Simulation summary

| compound | functional | remark | result |
|---|---|---|---|
| metathesis reaction NiCl2 + AlH3 → NiHCl + AlH2Cl in the gas phase | CCSD(T)//ωB97X-D3(BJ) | not checked against measurements; a large T1 diagnostic | ΔrH(298 K) -15.8 kJ/mol |
| gas-phase reaction Rh(MeCp)(C2H4)2 + H2 → RhH(C2H4)2 + MeCpH | ωB97M(2)//PBE0-D3(BJ) | not checked against measurements; far from the other functionals | ΔH_rxn at 298 K 206.1 kJ/mol |
| gas-phase reaction Bi(iPr)3 → BiH(iPr)2 + propene | ωB97M(2)//PBE0-D3(BJ) | not checked against measurements | ΔH_rxn at 298 K 94.8 kJ/mol |
| gas-phase reaction Ti(nPr)(NMe2)3 → TiH(NMe2)3 + propene | PBE0-D3(BJ) | not checked against measurements | ΔH_rxn at 298 K 121.3 kJ/mol; ΔS of reaction at T = 298 K and p = 1 bar 172 J/(mol K) |